Simulation summary

Within SevenNet-l3i5 (machine-learned potential), Ru2CoNi2Al5 intermetallic (P4/mmm) (remark: without LO-TO splitting) is found to have a highest phonon wavenumber at q = 0 (without LO–TO splitting) of 406 cm-1. BaRuIrAs2 (I-4m2) was studied in PET-MAD-S 1.6 (machine-learned potential) (remark: without LO-TO splitting), where its highest phonon wavenumber at q = 0 (without LO–TO splitting) equals 247 cm-1. AgCuHgSiS4 (I-4) was studied in PET-MAD-S 1.6 (machine-learned potential) (remark: without LO-TO splitting), where its highest phonon wavenumber at q = 0 (without LO–TO splitting) equals 481 cm-1. Within PBEsol, Ti3Ru2 intermetallic (P4/mmm) (remark: without LO-TO splitting) is found to have a highest phonon wavenumber at q = 0 (without LO–TO splitting) of 366 cm-1. Within PET-MAD-S 1.6 (machine-learned potential), NbPdGa (I4mm) (remark: without LO-TO splitting) is found to have a highest phonon wavenumber at q = 0 (without LO–TO splitting) of 245 cm-1. Within PBEsol, MgLaSn intermetallic (I4/mmm) (remark: without LO-TO splitting) is found to have a highest phonon wavenumber at q = 0 (without LO–TO splitting) of 221 cm-1. Within PBEsol, Ca4IrCu (C2/c) (remark: without LO-TO splitting) is found to have a highest phonon wavenumber at q = 0 (without LO–TO splitting) of 241 cm-1. the bismuth aluminum telluride BiAlTe3 (P2_1/m) was studied in PBEsol (remark: without LO-TO splitting), where its highest phonon wavenumber at q = 0 (without LO–TO splitting) equals 381 cm-1. the francium manganese bromide FrMnBr3 (P6_3/mmc) was studied in PBEsol (remark: not the ground state; without LO-TO splitting), where its highest phonon wavenumber at q = 0 (without LO–TO splitting) equals 221 cm-1. Within PBEsol, Y2Sc2Ge2N (I4/mmm) (remark: without LO-TO splitting) is found to have a highest phonon wavenumber at q = 0 (without LO–TO splitting) of 539 cm-1. Within PBEsol, Mn5ZnGa2 intermetallic (I4/mmm) (remark: doubtful; without LO-TO splitting) is found to have a highest phonon wavenumber at q = 0 (without LO–TO splitting) of 276 cm-1. Within SevenNet-l3i5 (machine-learned potential), LaCo2Zn5 intermetallic (Immm) (remark: without LO-TO splitting) is found to have a highest phonon wavenumber at q = 0 (without LO–TO splitting) of 250 cm-1. Within PET-OMat-S (machine-learned potential), Mg4La5Al (P4/mmm) (remark: without LO-TO splitting) is found to have a highest phonon wavenumber at q = 0 (without LO–TO splitting) of 194 cm-1. the indium manganese gallium fluoride InMnGaF6 (P312) was studied in PBEsol (remark: without LO-TO splitting), where its highest phonon wavenumber at q = 0 (without LO–TO splitting) equals 485 cm-1. V5MnFe4 intermetallic (P4/mmm) was studied in r2SCAN (remark: doubtful; without LO-TO splitting), where its highest phonon wavenumber at q = 0 (without LO–TO splitting) equals 296 cm-1. Within PBEsol, BaAuGa intermetallic (P2_13) (remark: without LO-TO splitting) is found to have a highest phonon wavenumber at q = 0 (without LO–TO splitting) of 207 cm-1.